Calculated properties

| compound | case | method | remark | effective CN in cation plane 1, numbered from the surface inward and averaged over both faces | effective CN in cation plane 2, numbered from the surface inward and averaged over both faces | effective CN in cation plane 3, numbered from the surface inward and averaged over both faces |
|---|---|---|---|---|---|---|
| freestanding ZrO₂ membrane with (-111) faces and 5 cation layers, derived from the monoclinic P21/c polymorph | 44 Å² surface cell, 2 O swapped for NH on each of the top and bottom faces | r2SCAN+rVV10 | not checked against measurements | 6.0 | 6.8 | 6.7 |
| freestanding HfO₂ membrane with (010) faces and 6 cation layers, derived from the monoclinic P21/c polymorph | 26 Å² surface cell, 3 H₂O added to each of the top and bottom faces | r2SCAN+rVV10 | not checked against measurements | 6.8 | 6.8 | 6.8 |